First-principles data

With ωB97X-D3(BJ), we obtain for the product complex of the gas-phase ligand exchange Cu(acac)2 + SiCl₄ → Cu(acac)Cl + SiCl₃OC(CH₃)(CHC(CH₃)(O)) (doublet; acac: acetylacetonate) a Cu-O distance (bond that the reaction breaks) of 3.85 Å, a Cu-O Mayer bond order (bond that the reaction breaks) of 0.00, a Si-Cl distance (bond that the reaction breaks) of 4.58 Å, a Si-Cl Mayer bond order (bond that the reaction breaks) of 0.00, a Cu-Cl distance (bond that the reaction forms) of 2.14 Å and a Cu-Cl Mayer bond order (bond that the reaction forms) of 0.93.
Calculations on the product complex of the gas-phase ligand exchange Cu(hfac)(cod) + AlH3 → CuH(cod) + AlH2(hfac) (singlet; cod: 1,5-cyclooctadiene, hfac: hexafluoroacetylacetonate) with ωB97X-D3(BJ) yield a Cu-O distance (bond that the reaction breaks) of 3.35 Å, a Cu-O Mayer bond order (bond that the reaction breaks) of 0.00, a Al-H distance (bond that the reaction breaks) of 1.81 Å, a Al-H Mayer bond order (bond that the reaction breaks) of 0.49, a Cu-H distance (bond that the reaction forms) of 1.64 Å and a Cu-H Mayer bond order (bond that the reaction forms) of 0.41.